DFT results

[HSE06 hybrid DFT] tetragonal Mg2O3Zn [P4/nmm, tetragonal], -1.5% strain applied along the [100] axis: computed direct band gap = 4.901 eV
[HSE06 hybrid DFT] tetragonal At3Ba4BrH4 [I4mm, tetragonal]: computed direct band gap = 3.768 eV
[HSE06+D3(BJ)] InSeF [C2/m]: bulk modulus K = 32 GPa
[r2SCAN meta-GGA] Ba3Sr3As2PBr3 [Cm], +1.2% biaxial strain in the (010) plane: E_strain = 1.754 meV/atom, mean in-plane normal stress in the tension-positive convention = 0.646 GPa
[r2SCAN meta-GGA] monoclinic Al4As2InSb3 [Cm, monoclinic] (remark: without LO-TO splitting): highest Γ-point phonon frequency = 343 cm⁻¹
[DFT-LDA] orthorhombic AuCuSc [Cmcm, orthorhombic], in the unit cell of ScNiCu: electronic DOS in a window of about ±0.2 eV centered on the Fermi energy = 0.489 states/eV per atom
[OFR2] Ba2ScSnO6 [Fm-3m]: cell volume per atom = 14.2 Å^3/atom
[MACE-MPA-0 (machine-learned potential)] triclinic AgCuIn2Se2Te2 [P1, triclinic] (remark: without LO-TO splitting): highest Γ-point phonon frequency = 184 cm⁻¹
[DFT-LDA] monoclinic CaO6Pb2W [C2/m, monoclinic] (remark: doubtful: it includes the strain energy of another functional's geometry): excess enthalpy over a mechanical mixture of C2/m Ca3WO6 and C2/m Pb3WO6 = -47.23 meV/atom
[r2SCAN meta-GGA] Heusler Co2GeMn: unit-cell parameter a = 5.685 Å, crystallographic density Dx = 8.872 g cm⁻³, mean nearest-neighbour distance = 2.462 Å, d_min(Co–first shell) = 2.462 Å, distance from Co to its farthest first-shell neighbor = 2.462 Å [observed: a = 5.743 Å (Heusler)]
[PET-OMAD-S (machine-learned potential)] Hf2ZrCN2 [I4/mmm]: lowest ω_opt(Γ) (< 0 if imaginary) = 124.4 cm⁻¹
[DFT-LDA] wurtzite BeS, under 16 GPa pressure: computed direct band gap = 5.019 eV
[DFT (PBEsol)] monoclinic In3N2PY6 [C2/m, monoclinic], in the unit cell of Sc6In3PN2 (remark: without LO-TO splitting): highest Γ-point phonon frequency = 502 cm⁻¹
[HSE06 hybrid DFT] monoclinic AgAl6CuW4 [C2/m, monoclinic]: bulk modulus K = 159 GPa
[DFT (PBEsol)] Cd2HgZn2S5 [R3m]: second-order elastic constant C13 = 46.61 GPa, second-order elastic constant C33 = 121.3 GPa, second-order elastic constant C44 = 18.14 GPa, Poisson's ratio from the Hill-averaged bulk and shear moduli = 0.353, speed of sound (longitudinal, polycrystalline) = 4.215 km/s, isotropic aggregate VS = 2.006 km/s
[PET-OMat-S (machine-learned potential)] tetragonal NbPt2Zn [P4/mmm, tetragonal] (remark: without LO-TO splitting): highest Γ-point phonon frequency = 218 cm⁻¹
[PET-OMAD-S (machine-learned potential)] cubic AuCa2Pd [Fm-3m, cubic] (remark: without LO-TO splitting): highest Γ-point phonon frequency = 212 cm⁻¹
[r2SCAN+D3(BJ)-ATM] rhombohedral Cl6NaRe [R-3, rhombohedral]: formation energy per atom = -1.15 eV atom⁻¹
[optB88-vdW] MgCu2GeO4 [I-4]: computed electronic band gap = 0.00 eV
[HSE06 hybrid DFT] tetragonal BCu2GaS4 [I-4, tetragonal], +4.5% uniaxial deformation along [100], cell otherwise fixed: lowest ω_opt(Γ) (< 0 if imaginary) = 75.47 cm⁻¹
[r2SCAN meta-GGA] tetragonal LaO4Ta [I4_1/a, tetragonal], biaxially strained by +1.2% in the (001) plane: computed direct band gap = 5.274 eV
[r2SCAN meta-GGA] tetragonal CSi7 [I-42m, tetragonal], under 2.5 GPa pressure: unit-cell parameter a = 5.138 Å, unit-cell edge length c = 10.17 Å, crystallographic density Dx = 2.579 g cm⁻³, mean nearest-neighbour distance = 2.081 Å, d_min(Si–first shell) = 1.933 Å, distance from Si to its farthest first-shell neighbor = 2.380 Å
[r2SCAN meta-GGA] hexagonal CuTa [P-6m2, hexagonal]: ρ0λ within the basal plane = 9.615 10⁻¹⁶ Ω m², product of resistivity and electron mean free path along the c direction = 10.25 10⁻¹⁶ Ω m²
[optPBE-vdW] orthorhombic PtTe5 [Cmmm, orthorhombic]: lowest ω_opt(Γ) (< 0 if imaginary) = 42.49 cm⁻¹